{"compound": "LiZnGa", "space_group": "P-3m1", "method": "r2SCAN", "net magnetization [μ_B/atom]": 0.00}
{"compound": "Rh4InLiO8", "space_group": "F-43m", "method": "r2SCAN", "net magnetization [μ_B/atom]": 0.00}
{"compound": "GaAuTe", "space_group": "R3m", "method": "r2SCAN", "net magnetization [μ_B/atom]": 0.00}
{"compound": "tantalum carbide (TaC)", "space_group": "R-3m", "method": "r2SCAN", "net magnetization [μ_B/atom]": 0.00}
{"compound": "Zr2AsS", "space_group": "R-3m", "method": "r2SCAN+rVV10", "net magnetization [μ_B/atom]": 0.00}
{"compound": "InGaO3", "space_group": "R-3", "method": "r2SCAN", "net magnetization [μ_B/atom]": 0.00}
{"compound": "BiMoO4(IO3)", "space_group": "P3", "method": "vdW-DF-cx", "net magnetization [μ_B/atom]": 0.00}
{"compound": "Zr2TiCu3", "space_group": "R-3m", "method": "r2SCAN", "remark": "the magnetic order is undecided", "net magnetization [μ_B/atom]": 0.11}